{"compound": "single Ge vacancy in the near-interface region of GeO2 on (001)-oriented Ge", "system": "0.9 Å into the Ge from interface 1, at a site bonded to 2 Ge + 2 O", "method": "r2SCAN", "remark": "one site in one model; one charge is only metastable; the defect moves or rebonds away from this site; includes a wider rearrangement of the stack; the carrier is trapped on other atoms nearby; not converged with the cell's size; the same calculation in HSE06 missed its lab check", "thermodynamic transition level ε(0/-1) relative to the Ge valence band maximum [eV]": 0.70}